Simulation summary

Task: estimate the ωB97M-V/SMD//B3LYP-D4 with no outer waters result for [TiF(OH)<sub>2</sub>(H<sub>2</sub>O)<sub>3</sub>] (solvent: water) (octahedral coordination, spin doublet).
Answer: HOMO eigenvalue -7.588 eV, lowest unoccupied molecular orbital (LUMO) energy (state may be diffuse) 0.562 eV, solvation energy from a continuum solvent model -160.9 kJ mol⁻¹ and electric dipole moment 7.40 D